[rev-vdW-DF2] transfer of one hydrogen atom from AlH(CH3)2* to the surface, leaving Al(CH3)2*, on NiAl(110) (Al/Ni-terminated, 8.5 preadsorbed CO/nm²), slab cell with a surface area of 0.94 nm² (remark: this method missed its lab check on clean surfaces' barriers; the products may have a lower form, or attract): reverse reaction barrier with respect to separately adsorbed products = 0.45 eV
[rev-vdW-DF2] elementary step C2H2_ad → 2 CH_ad on Ir(111) with a Si precoverage of 16.5 × 10¹⁴ atoms/cm², slab cell with a surface area of 1.03 nm² (remark: this method missed its lab check on clean surfaces' barriers; the surface itself rearranges; the layer rearranges into a lower form than its reference; the layer has a lower arrangement that the search missed; the layer is metastable): reverse reaction barrier with respect to separately adsorbed products = 3.17 eV
[rev-vdW-DF2] NH3* → NH2* + H* on Mo(321) precovered with 9.0 C/nm², slab cell with a surface area of 1.11 nm² (remark: this method missed its lab check on clean surfaces' barriers; the surface itself rearranges; the layer rearranges into a higher form than its reference, and a lower one may exist; the search may have missed a lower arrangement of the layer; may include a further rebuilding of the surface): reverse reaction barrier with respect to separately adsorbed products = 1.54 eV
[r2SCAN+rVV10//rev-vdW-DF2] HCOOH(ads) → CHOH(ads) + O(ads) on Ru(0001) at a CO precoverage of 5.9 nm⁻², slab cell with a surface area of 1.02 nm² (remark: the same calculation in rev-vdW-DF2 missed its lab check on clean surfaces' barriers; an adsorbed state may be short-lived): reverse reaction barrier with respect to separately adsorbed products = 1.52 eV
[optB88-vdW//rev-vdW-DF2] hydrogen transfer to the surface (Si2H6* → SiH3SiH2* + H*) on Si-terminated C54-TiSi2(111) with an initial Br adatom density of 8.8 nm⁻², slab cell with a surface area of 1.36 nm² (remark: the same calculation in rev-vdW-DF2 missed its lab check on clean surfaces' barriers; the surface itself rearranges; the layer rearranges into a higher form than its reference, and a lower one may exist; an adsorbed state may be short-lived; the layer has a lower arrangement that the search missed; the search may have missed a lower arrangement of the layer; may include a further rebuilding of the surface; the layer is metastable): reverse reaction barrier with respect to separately adsorbed products = 1.21 eV
[optB88-vdW//rev-vdW-DF2] MoOCl4* → MoOCl3* + Cl* on O-precovered, Si-terminated tetragonal MoSi2(112) (12.1 O/nm²), slab cell with a surface area of 1.24 nm² (remark: the same calculation in rev-vdW-DF2 missed its lab check on clean surfaces' barriers; the surface itself rearranges; it may split as it lands; the layer has a lower arrangement that the search missed; may include a further rebuilding of the surface; the products may have a lower form, or attract; the top lies below the separated reactants or products): reverse reaction barrier with respect to separately adsorbed products = -0.26 eV
[RPBE//rev-vdW-DF2] reaction Rh(acac)3* → Rh(CH3C(O)CHC(CH2)O)(acac)2* + H* on Rh(111) precovered with 15.9 Si per nm², 1.57 nm² cell, acac: acetylacetonate: reverse reaction barrier with respect to separately adsorbed products = 0.96 eV, transition-state energy referenced to the vapor-phase reactant = 2.72 eV
[RPBE//rev-vdW-DF2] formation of SiH3SiH2* and H* from Si2H6* on the Ni/Si-terminated NiSi(111) slab at an initial coverage of 2.6 Si* per nm², slab cell with a surface area of 1.16 nm²: reverse reaction barrier with respect to separately adsorbed products = 1.30 eV, transition-state energy referenced to the vapor-phase reactant = 0.73 eV